Calculated properties

Formula  Case  Method  Remark  Result
the reaction SiHCl2* → SiHCl* + Cl* on Mo(321)  -  r2SCAN+rVV10//rev-vdW-DF2  the same calculation in rev-vdW-DF2 missed its lab check  activation barrier from the adsorbed reactant 0.04 eV
dissociation of adsorbed SiHI₂ into SiHI* and I* on Si-terminated C54 TiSi₂(111)  -  optB88-vdW//rev-vdW-DF2  the same calculation in rev-vdW-DF2 missed its lab check  activation barrier from the adsorbed reactant 0.07 eV
the reaction cyclo[C(CH3)CH2CH2CHCH]* → MeCpH* + H* on Rh(211)  MeCpH: 1-methylcyclopentadiene  RPBE//rev-vdW-DF2  -  activation barrier from the adsorbed reactant 0.34 eV
reaction dmpd* → CH3C(CH2)CHC(CH2)CH2* + H* on Ru(10-15)  dmpd: 2,4-dimethylpentadienyl  r2SCAN+rVV10//rev-vdW-DF2  the same calculation in rev-vdW-DF2 missed its lab check  activation barrier from the adsorbed reactant 0.78 eV
decomposition of adsorbed Zn(C₂H₅)(hfac) to adsorbed Zn(C₂H₅) and adsorbed hfac on Ir(111)  hfac: hexafluoroacetylacetonate  RPBE//rev-vdW-DF2  the reactant is unbound in this method, so this means little  activation barrier from the adsorbed reactant 0.24 eV
elementary step HN(CH₃)₂* → N(CH₃)₂* + H* at the N/Ti-terminated (100) surface of TiN  -  rev-vdW-DF2  this method missed its lab check  activation barrier from the adsorbed reactant 1.11 eV; energy of the transition state relative to the gas-phase reactant 0.08 eV
CH₃N* → CH₂N* + H* on the Si-terminated CoSi₂(111) surface  -  RPBE//rev-vdW-DF2  -  activation barrier from the adsorbed reactant 0.79 eV
elementary step SiF₃* → SiF₂* + F* at the Ni/Si-terminated (111) surface of NiSi  -  rev-vdW-DF2  this method missed its lab check  activation barrier from the adsorbed reactant 0.63 eV